First-principles data

- Ru2AlSi in Fm-3m: r²SCAN 450 nm reflectance 38 %, 550 nm reflectance 31 %, 633 nm reflectance 19 %, 650 nm reflectance 17 %
- rhombohedral Pd₄Mg₂ScCa in R3̄m: r²SCAN 450 nm reflectance 46 %, 550 nm reflectance 52 %, 633 nm reflectance 58 %, 650 nm reflectance 60 %